compound & case & method & remark & result \\
\hline
bare Cu(100) & reaction H2 → H* + H* (dissociative adsorption), 1.01 nm² cell & transition-state theory on RPBE//r²SCAN+rVV10 & r2SCAN+rVV10 missed its lab check on barriers & lg(r/s⁻¹) per free surface site, gas → TS, 1 Torr, 100 °C -4.5; lg(r/s⁻¹) per free surface site, gas → TS, 1 Torr, 200 °C -2.7; lg(r/s⁻¹) per free surface site, gas → TS, 1 Torr, 300 °C -1.5; lg(r/s⁻¹) per free surface site, gas → TS, 1 Torr, 400 °C -0.6 \\
a-Ga-Zn-O (cation ratio Ga:Zn = 1:1) & O atom (neighbours Ga at 1.81 Å (which has 4 O), Ga at 1.92 Å (5 O), Zn at 1.94 Å (4 O)), defect-free, quenched sample 3, 1 eV broadening, energy scale calibrated to ZnO's measured peak & r²SCAN with a full core hole & not checked against measurements; a learned potential made the glass & σ_peak (O K-edge absorption, 1st of 3 peaks) 1.18 Mb; σ_abs at O K-edge peak 2 of 3 0.86 Mb; O K-edge XANES peak cross-section (peak 3 of 3) 0.82 Mb \\
F-43m InP containing 3.1×10²⁰ cm⁻³ of Sn_P defects (1.56% of P sites) & periodic array of neutral dopants, at the undoped r2SCAN+rVV10 lattice, no spin-orbit coupling & TASK on r²SCAN geometries & not checked against measurements; its carriers are neither clearly free nor bound; the valence band edge is ill-defined & calculated mean energy of the minority-spin Sn p level in the gap above the valence band edge 0.020 eV; calculated lower band edge of the minority-spin Sn p defect band within the gap, above EV -0.05 eV; calculated top of the spin-minority Sn p states within the gap relative to the valence band maximum 0.14 eV; electron filling of the spin-minority Sn p-derived gap level 100 %; Sn character of the minority-spin Sn p level in the band gap 27 % \\
HCHO* decomposition to CH₂* and O* on the (0001) face of ruthenium carrying 2.5 acetylacetonate groups per square nanometer & 1.59 nm² cell, acac: acetylacetonate & harmonic transition-state theory on RPBE//rev-vdW-DF2 & the barrier may be too high, as the path starts above the reactants' lowest state & log₁₀ of the forward rate constant kf (s⁻¹) at 200 °C 4.0; log₁₀ of the forward rate constant kf (s⁻¹) at 300 °C 5.6; log₁₀ of the forward rate constant kf (s⁻¹) at 400 °C 6.8; 300 °C reverse rate constant per site at unit coverages, log10(k/s⁻¹) -4.1 \\
gas-phase dissociative electron attachment e⁻ + BMe2Ph → BMe2⁻ + Ph & - & r²SCAN-D4//ωB97X-D3(BJ) & not checked against measurements & 0 K thermochemical threshold energy 4.75 eV \\
non-crystalline HfSiO₄ & reaction Si-O + CH3OH → Si-OCH3 + H-O of one molecule with one Si-O bond, at one 1.63 Å bond picked as typical, with the attacked Si bonded to 4 O, and the leaving O to 1 Si and 1 Hf at an angle of 137° to the bond & PBE0-D3(BJ) on r²SCAN+rVV10 geometries & a learned potential made the glass & calculated Γ-point band gap of the cell before the molecule is introduced 6.71 eV; calculated supercell band gap at Γ with the unreacted molecule nearby 6.70 eV \\
hydroxylated MgO(111), bridging OH density 13.1/nm² & band of the Si-O stretch of O bonded to three Mg and Si (mixed with the symmetric Mg-O stretch of O bonded to three Mg and Si; one mode per cell) at the reacting site after the step O-H* + SiMe3(NMe2) → O-SiMe3* + HNMe2, 0.9 nm² cell & GGA-PBEsol & not checked against measurements; the product may have lower forms; rough, from few k-points & IIR per cell (in-plane, x + y) 0.0 km/mol \\
EtSH adsorbed on bare Nb(110) & coverage 0.81 per nm², intact & r²SCAN+rVV10 & at best metastable, as a reacted form is lower in r2SCAN+rVV10 & slab deformation energy 0.10 eV; deformation energy of the adsorbate 0.03 eV; adsorbate-slab interaction energy, excluding deformation energies -1.94 eV; E_ads,nl (nonlocal dispersion part of the adsorption energy) -0.34 eV \\